Simulation summary

Crystal	Symmetry	Case	Theory	Density of states within about 0.4 eV of the Fermi level [states/eV per atom]
NiAs-type SnAu	-	(11$\bar{2}$0) slab, film thickness 8.6 Å	LDA (VWN)	0.448
Ti$_6$BSi$_2$	P$\bar{6}$2m	-	LAK	0.586